Computed values

Q: What does ωB97X-D3(BJ) give for the transition state of the gas-phase ligand exchange ReF6 + AlH3 → ReHF5 + AlH2F (doublet path, step 2 of 2)?
A: The Re-F distance (bond that the reaction breaks) is 2.22 Å, the Re-F Mayer bond order (bond that the reaction breaks) is 0.30, the Al-H distance (bond that the reaction breaks) is 2.04 Å, the Al-H Mayer bond order (bond that the reaction breaks) is 0.15, the Re-H distance (bond that the reaction forms) is 1.67 Å and the Re-H Mayer bond order (bond that the reaction forms) is 0.79.

Task: estimate the ωB97X-D3(BJ) result for the gas-phase ligand-exchange reaction ReF$_{6}$ + AlH$_{3}$ → ReHF$_{5}$ + AlH$_{2}$F.
Answer: Re-F distance (reacting bond in the first reactant) 1.82 Å, Re-F Mayer bond order (reacting bond in the first reactant) 1.07, Hirshfeld charge on the Re in the first reactant 0.92 e, Al-H distance (reacting bond in the second reactant) 1.59 Å, Al-H Mayer bond order (reacting bond in the second reactant) 0.95 and Hirshfeld charge on the Al in the second reactant 0.49 e